Computed values

With SOGGA, we obtain for Zn replacing Al in NiCuAl$_{2}$ (space group Fm$\bar{3}$m) (1 out of 16) a D(E) averaged from about 0.4 eV below to about 0.4 eV above E$_{F}$ of 0.251 states/eV per atom.

Calculations on the (100) surface of FeIrB (space group Fdd2) (8.4 Å film) with HSE yield a vacuum work function of 4.88 eV.

With GGA-PBEsol, we obtain for a free-standing 2D crystal of ordered Ga$_{0.5}$Al$_{0.5}$Se (remark: doubtful) an EA of 3.55 eV.

Calculations on a neutral Ni monovacancy in Hf$_{3}$Fe$_{2}$Ni (space group P4/mmm) (calculated in a cell of 24 atoms) with GGA-PBEsol yield a D(E) averaged from about 0.4 eV below to about 0.4 eV above E$_{F}$ of 0.761 states/eV per atom.

With HSE, we obtain for a neutral Ga vacancy (site 2 of 2) in Ga3Al4N7 (space group C2/m) (42-atom cell, from the pure elements) (remark: doubtful: it includes the strain energy of another functional's geometry) a defect formation enthalpy ΔH$_{f}$ of 6.36 eV.

With r²SCAN, we obtain for Sc substituting for Ta in TaSi3C4 (space group Amm2) (1 in 4) an a-axis lattice constant of 3.162 Å, a unit-cell parameter b of 6.414 Å, a c of 9.019 Å, a mean dopant–neighbour distance over the 4 closest atoms of 2.126 Å and a change in average atomic volume of 0.526 %.

Calculations on a neutral Ti-on-Hf antisite in HfTiAl4 (space group F-43m) (48-atom cell) with r2SCAN+SOC yield a D(E) averaged from about 0.4 eV below to about 0.4 eV above E$_{F}$ of 0.382 states/eV per atom.

Calculations on ZrMoN2 (space group P31m) with PET-OMat-S+D3(BJ) (machine-learned potential) yield a formation enthalpy of -1.14 eV/atom.

Calculations on Ca2PoTe (space group P4/mmm) with DD-r2SCANH yield a calculated band gap of 2.58 eV.

Calculations on Hf$_{3}$Zr$_{3}$RhSb$_{2}$ (space group P31m) with GGA-PBEsol yield a D(E) averaged from about 0.4 eV below to about 0.4 eV above E$_{F}$ of 0.742 states/eV per atom.

Calculations on the (11$\bar{2}$0) Ta$_{2}$Nb$_{2}$CN surface (space group P3m1) (film thickness 9.3 Å) with PET-MAD-S 1.6 (machine-learned potential) yield a surface energy γ of 3.24 J/m².

With r²SCAN, we obtain for Ag$_{2}$In (space group P$\bar{6}$m2) (remark: doubtful) a D(E) averaged from about 0.4 eV below to about 0.4 eV above E$_{F}$ of 0.245 states/eV per atom.

Calculations on a neutral Cd vacancy (site 2 of 5) in Cd5ZnS4Se2 (space group Cm) (24-atom cell, from the pure elements) with r²SCAN yield a defect formation enthalpy ΔH$_{f}$ of 4.00 eV.

With GGA-PBEsol, we obtain for a neutral N monovacancy (next to 3 Si and 1 Sn) in ordered Sn$_{0.5}$GeSi$_{1.5}$N$_{4}$ (space group R3m) (28-site supercell, all Δμ = 0 relative to the elemental phases) a defect formation enthalpy ΔH$_{f}$ of 2.94 eV.

Calculations on W replacing Si in orthorhombic SiS$_{2}$ (1 out of 16) with r2SCAN+rVV10 yield a calculated maximum gap around the Fermi energy of 1.619 eV and a calculated E$_{gap}$ (HOMO-LUMO) of 0.608 eV.

Calculations on the (100) surface of Y2ScGe2 (space group P4/mbm) (14.5 Å film) with r²SCAN yield a D(E) averaged from about 0.2 eV below to about 0.2 eV above E$_{F}$ of 0.726 states/eV per atom.

With rMS-RPBEl, we obtain for Rh substituting for Zn in ZnTe (space group F-43m) (1 in 16) (remark: doubtful: it includes the strain energy of another functional's geometry) a ΔE$_{sub}$ of 1.85 eV.

With r²SCAN, we obtain for a neutral Au vacancy in Ca3Mg2Au3 (space group P63/mcm) (32-atom cell, from the pure elements) a defect formation enthalpy ΔH$_{f}$ of 1.73 eV.

With GGA-PBEsol, we obtain for ordered Ta$_{0.5}$Nb$_{0.5}$FeB (space group Amm2) a D(E) averaged from about 0.4 eV below to about 0.4 eV above E$_{F}$ of 0.418 states/eV per atom, a spin polarisation near the Fermi level of -9.50 % and a maximum atom-resolved spin moment of 2.135 μ_B.

Calculations on the (010) ordered MoP$_{1.5}$As$_{0.5}$ surface (space group Cm) (film thickness 9.4 Å) with HSE yield a D(E) averaged from about 0.2 eV below to about 0.2 eV above E$_{F}$ of 0.438 states/eV per atom.

Calculations on the (110) NbMo$_{3}$ surface (space group Fm$\bar{3}$m) (film thickness 8.9 Å) with HSE12s (remark: doubtful: it includes the strain energy of another functional's geometry) yield a surface energy γ of 3.15 J/m².

With r2SCAN+SOC, we obtain for Cs substituting for Ba in BaIrGe (space group P213) (1 in 8) a D(E) averaged from about 0.4 eV below to about 0.4 eV above E$_{F}$ of 0.584 states/eV per atom.

Calculations on Zr replacing Ta in rock-salt TaC (space group Fm$\bar{3}$m) (1 out of 27) with HSE (remark: doubtful: the cell isn't fully relaxed) yield a D(E) averaged from about 0.4 eV below to about 0.4 eV above E$_{F}$ of 0.250 states/eV per atom.

With HSE, we obtain for the (001) surface of β-CsBiS2 (space group P21/c) (10.8 Å film) an average nearest-neighbor distance of 2.731 Å, a slab thickness between the outermost nuclei of 9.926 Å and a separation of the closest pair of atoms of 2.436 Å.